Calculated properties

| Crystal | Space group | Theory | Theoretical band gap [eV] |
|---|---|---|---|
| LiHgB3O6 | P21/c | HSE06 | 5.3 |
| monoclinic Ga2Ag2TeSe3 | C2 | HSE06+D3 | 1.5 |
| orthorhombic BiTl2F5 | Fmm2 | G0W0 with spin-orbit coupling | 5.7 |
| rhombohedral KInS2O8 | R-3 | HSE06 | 6.2 |